DFT results

Within r2SCAN, Sr2ScPt4Si3 (space group P-4m2) is found to have a heat of formation of -1.03 eV atom⁻¹.
Within r2SCAN, Fe3 Pd2 Pt1 (space group #65) is found to have a heat of formation of -0.20 eV atom⁻¹.
Fe3 Fr2 S4 (space group #72) was studied in r²SCAN+rVV10, where its heat of formation equals -0.93 eV atom⁻¹.
Within r2SCAN, Cu1 Ni1 Sc1 (space group #63) is found to have a heat of formation of -0.35 eV atom⁻¹.
Ag2 Ba1 Br8 Os1 (space group #2) was studied in r²SCAN+rVV10, where its heat of formation equals -0.82 eV atom⁻¹.
Au1 Sc1 Zn4 (space group #191) was studied in r2SCAN, where its heat of formation equals -0.34 eV atom⁻¹.
Within r2SCAN, Cu2 Ga3 Y2 (space group #63) is found to have a heat of formation of -0.56 eV atom⁻¹.
Within r2SCAN, Au6 Pd1 Zn2 (space group #12) is found to have a heat of formation of -0.12 eV atom⁻¹.
Within r2SCAN, Cu2 F8 Na1 (space group #12) is found to have a heat of formation of -1.66 eV atom⁻¹.
La2 Ni3 Os1 Si4 (space group #115) was studied in r2SCAN, where its heat of formation equals -0.78 eV atom⁻¹.
Hf1 Ir1 Pt1 (space group #63) was studied in r2SCAN, where its heat of formation equals -0.97 eV atom⁻¹.
Within r2SCAN, Fe1 Ru1 Zr2 (space group #123) is found to have a heat of formation of -0.37 eV atom⁻¹.
Ca5Cr3O12 (space group Pnma) was studied in r²SCAN+U, where its heat of formation equals -2.73 eV atom⁻¹.
Ag2 La6 Ru1 (space group #14) was studied in r2SCAN, where its heat of formation equals -0.21 eV atom⁻¹.
Within r2SCAN, Ru1 Sc4 Zn3 (space group #123) is found to have a heat of formation of -0.49 eV atom⁻¹.
Within r2SCAN, Hf4Pd3Pt (space group Pm) is found to have a heat of formation of -0.81 eV atom⁻¹.
I6 In2 Mg1 Pb1 (space group #146) was studied in r²SCAN+rVV10, where its heat of formation equals -0.72 eV atom⁻¹.
Within r²SCAN+rVV10, Y5GeBi4 (space group I4/m) is found to have a heat of formation of -1.06 eV atom⁻¹.
Within r2SCAN, Cr1 Ga1 Mn1 (space group #107) is found to have a heat of formation of -0.11 eV atom⁻¹.
K3Ce2YO6 (space group C2/m) was studied in r²SCAN+U, where its heat of formation equals -3.01 eV atom⁻¹.
Within r²SCAN+rVV10, C10H22N2O4Zn (space group C2/c) is found to have a heat of formation of -0.39 eV atom⁻¹.
Within r2SCAN, I1 O6 Pb1 Y1 (space group #163) is found to have a heat of formation of -1.56 eV atom⁻¹.
Within r²SCAN+rVV10, As1 Cs1 Mg4 P2 (space group #123) is found to have a heat of formation of -0.81 eV atom⁻¹.
Within r2SCAN, Sr2AgOsO6 (space group P-1) is found to have a heat of formation of -1.86 eV atom⁻¹.
Al1 Ba1 Ga1 (space group #187) was studied in r2SCAN, where its heat of formation equals -0.44 eV atom⁻¹.
β-LuAlB4 was studied in r2SCAN, where its heat of formation equals -0.54 eV atom⁻¹.
F4 K1 Na3 (space group #65) was studied in r2SCAN, where its heat of formation equals -2.90 eV atom⁻¹.
Dy2 N3 Tm1 (space group #164) was studied in r2SCAN, where its heat of formation equals -2.04 eV atom⁻¹.
Within r2SCAN, Cu5 Pd4 Sb1 (space group #2) is found to have a heat of formation of -0.17 eV atom⁻¹.
ScHfCS (space group P-3m1) was studied in r2SCAN, where its heat of formation equals -1.52 eV atom⁻¹.
Ag1 P1 Se4 Tl2 (space group #82) was studied in r²SCAN+rVV10, where its heat of formation equals -0.28 eV atom⁻¹.
Ga1 La2 Mg1 (space group #123) was studied in r2SCAN, where its heat of formation equals -0.37 eV atom⁻¹.